Calculated properties

r2SCAN+rVV10 run on adsorbed MoO₂Cl₂ on bare amorphous InGaZnO₄, coverage 0.86 per nm², intact (remark: not checked against measurements; partly dissociated, with a bond stretched by over 18%; one small patch, and a learned potential made the glass; at best metastable, as a reacted form is lower in r2SCAN+rVV10) finished: adsorption energy (negative if bound) = -3.07 eV